B2GP-PLYP-D3(BJ)//ωB97X-D3(BJ) gives the gas-phase dissociative ionization e⁻ + SiCl3(Me-amd) → SiCl2(Me-amd)⁺ + Cl + 2 e⁻ (Me-amd: N,N'-dimethylacetamidinato) (remark: not checked against measurements) a thermochemical onset at 0 K of 9.37 eV.
PBE0-D3(BJ)//ωB97X-D3(BJ) predicts that dissociative electron capture by AlH(SH) in the gas phase giving AlH + SH⁻ (remark: not checked against measurements) has a thermochemical onset at 0 K of 0.58 eV.